Computed values

* Mn2CoPd2 [I4/mmm], transition: Néel: r2SCAN linear response mean-field T_N from linear-response exchange constants 1000 K, Weiss constant θ from linear-response J_ij 441 K, spin-wave bandwidth (linear response) 588 meV
* AgNi4O5 [C2/m], transition: Néel: r2SCAN+U linear response mean-field T_N from linear-response exchange constants 426 K, spin-wave velocity (linear response) 47.5 km s⁻¹
* monoclinic Ir1 Li1 Nd1 O6 Pb1 [#4], transition: Néel: r2SCAN linear response mean-field T_N from linear-response exchange constants 292 K, Weiss constant θ from linear-response J_ij -555 K, spin-wave bandwidth (linear response) 66 meV, spin-wave velocity (linear response) 28.9 km s⁻¹
* rhombohedral O3 Os1 Tl1 [#148], transition: Néel: r2SCAN linear response mean-field T_N from linear-response exchange constants 975 K, Weiss constant θ from linear-response J_ij -1045 K, spin-wave bandwidth (linear response) 222 meV, spin-wave velocity (linear response) 81.5 km s⁻¹
* orthorhombic Fe2 K2 O6 Ti1 [#20], transition: Néel: r2SCAN+U linear response mean-field T_N from linear-response exchange constants 1164 K, Weiss constant θ from linear-response J_ij -1134 K, spin-wave bandwidth (linear response) 128 meV, spin-wave velocity (linear response) 45.0 km s⁻¹
* CeMnFeB6 [Imm2], transition: Néel: r2SCAN linear response mean-field T_N from linear-response exchange constants 1253 K, Weiss constant θ from linear-response J_ij 479 K, spin-wave bandwidth (linear response) 766 meV, spin-wave velocity (linear response) 62.4 km s⁻¹
* tetragonal Fe2 O5 P1 [#109], transition: Néel: r2SCAN+U linear response mean-field T_N from linear-response exchange constants 725 K, Weiss constant θ from linear-response J_ij 302 K, spin-wave bandwidth (linear response) 144 meV, spin-wave velocity (linear response) 11.8 km s⁻¹
* tetragonal Ba1 Fe2 S4 [#97], transition: Néel: r2SCAN linear response mean-field T_N from linear-response exchange constants 1884 K, Weiss constant θ from linear-response J_ij -2041 K, spin-wave bandwidth (linear response) 225 meV, spin-wave velocity (linear response) 100.8 km s⁻¹